First-principles data

Calculations on the reaction Ru(tmm)(CO)3 → RuC7H6O3* (in which the surface's O-H bond parts; Ru(tmm)(CO)3 = tricarbonyl(trimethylenemethane)ruthenium) at a full inhibitor layer of (dimethylamino)trimethylsilane (bound by SiMe3(NMe2) + H* → SiC3H9* + C2H7N; 3.1 per nm²) on hydroxyl-covered (-111) face of monoclinic-phase HfO2 with 2.3 singly coordinated and 2.3 bridging OH species per nm² (1.31 nm² cell, gas at 10 Pa) with transition-state theory on r2SCAN+rVV10 (remark: not checked against measurements; a higher saddle may lie on the way; with estimated vibrations) yield a Arrhenius activation energy of the reaction from the adsorbed state (250 °C) of 3.42 eV, a log10 of the prefactor of the reaction from the adsorbed state in s⁻¹ (250 °C) of 11.4, a log10 of the rate constant of the reaction from the adsorbed state in s⁻¹ (250 °C) of -21.5 and a log10 of the forward rate per site in s⁻¹, ignoring the reverse reaction (250 °C) of -31.8.
Calculations on the reaction RuCp2 → Ru(C5H5)* + C5H5* (opening one of the surface's Si-O bonds; RuCp2 = bis(cyclopentadienyl)ruthenium) on amorphous SiO2 with 4.1 Si-CH3 per nm² (1.45 nm² cell, gas at 10 Pa) with transition-state theory on HSE06-D3(BJ)//r2SCAN+rVV10 (remark: r2SCAN+rVV10 missed its lab check on sticking probabilities; may include the release of crowding strain; one patch of a glass that a learned potential made; the saddle may be that of another motion; the slab may have a lower form) yield a Arrhenius activation energy of the reaction from the adsorbed state (250 °C) of 4.60 eV, a log10 of the rate constant of the reaction from the adsorbed state in s⁻¹ (250 °C) of -31.8, a log10 of the reverse rate constant in s⁻¹ (250 °C) of 10.1 and a log10 of the forward rate per site in s⁻¹, ignoring the reverse reaction (250 °C) of -39.0.
Calculations on the reaction HfCp(NMe2)3 → Hf(C5H5)(NMe2)2* + NMe2* (HfCp(NMe2)3 = (cyclopentadienyl)tris(dimethylamido)hafnium) at a full inhibitor layer of (dimethylamino)dimethyl(octyl)silane (bound by SiMe2(nOct)(NMe2) → SiC11H26N* + CH3*; 1.3 per nm²) on W (110), bare (1.48 nm² cell, gas at 10 Pa) with transition-state theory on rev-vdW-DF2//r2SCAN+rVV10 (remark: not checked against measurements; an unconfirmed saddle; the inhibitors move aside, over an unknown barrier; the product can fall back, so it assumes a further step that takes 1 s; with estimated vibrations) yield a log10 of the net rate per site in s⁻¹, ignoring competing reactions (150 °C) of -28.2, a log10 of the net rate per site in s⁻¹, ignoring competing reactions (250 °C) of -26.7 and a log10 of the net rate per site in s⁻¹, ignoring competing reactions (350 °C) of -25.6.
Calculations on the reaction RuCpEt(CO)2 → Ru(C5H5)Et(CO)* + CO* (RuCpEt(CO)2 = dicarbonyl(cyclopentadienyl)(ethyl)ruthenium) at a full inhibitor layer of acetic acid (bound by AcOH → C2H3O2* + ½ H2; 5.6 per nm²) on bare TiN(100) surface (1.78 nm² cell) with r2SCAN+rVV10 (remark: not checked against measurements; a product has no bond to the surface, and might desorb; its electronic state is in doubt) yield a reaction energy (from the separated reactants to the adsorbed products) of 1.73 eV.
With transition-state theory on r2SCAN+rVV10, we obtain for RuO4 adsorbed on a full inhibitor layer of (dimethylamino)dimethyl(octyl)silane (bound by SiMe2(nOct)(NMe2) → SiC12H28N* + ½ H2; 1.9 per nm²) on Ru (0001), bare (1.57 nm² cell) (remark: not checked against measurements; the adsorbed precursor is ionized, so this holds only at about one per cell; the inhibitors move aside, over an unknown barrier; with estimated vibrations) a Arrhenius activation energy of molecular desorption (250 °C) of 1.07 eV, a log10 of the prefactor of molecular desorption in s⁻¹ (250 °C) of 15.4, a log10 of the rate constant of molecular desorption in s⁻¹ (150 °C) of 2.6, a log10 of the rate constant of molecular desorption in s⁻¹ (250 °C) of 5.1 and a log10 of the rate constant of molecular desorption in s⁻¹ (350 °C) of 6.7.